Calculated properties

ZnHfO3 (R3c) by r2SCAN (remark: doubtful) -> average distance between Zn and its 3 nearest neighbours 1.995 angstrom